Calculated properties

crystal & system & theory & remark & principal ⁷⁵As hyperfine value (smallest in size) [MHz] & principal ⁷⁵As hyperfine value (middle in size) [MHz] & principal ⁷⁵As hyperfine value (largest in size) [MHz] \\
\hline
zinc-blende GaAs & nearest-neighbor S(As)–N(As) pair, charge 0, spin 1/2, about Cs symmetry, nucleus: As with 4 Ga at 2.44 to 2.55 Å, 2.55 Å from the atom with the most spin, mean of 2 alike & DFT-HSE06 & this charge is never the stable one; probably depends on the cell's size; the isotropic part lacks core polarization; in a test radical the isotropic part was over 25% off the all-electron value & 160 & 162 & 203 \\